Computed values

Within mBEEF, tetragonal SnHgSeTe in I-4m2 (remark: doubtful: it includes the strain energy of another functional's geometry) is found to have an energy of formation of -0.14 eV/atom.

Within LDA+U, tetragonal Ag2MnSiS4 in I-42m (spins parallel) is found to have a net moment of 0.62 μB/atom.